First-principles data

monoclinic Cs2 S1 Te2 Zn2(110) slab [C2/m, monoclinic], 12.4 Å thick by r2SCAN → E_surf 0.20 J/m2
hexagonal Mo1 N3 W2(112̄0) slab [P6̄m2, hexagonal], 5.7 Å thick by PET-MAD-S 1.6 (machine-learned potential) → E_surf 2.01 J/m2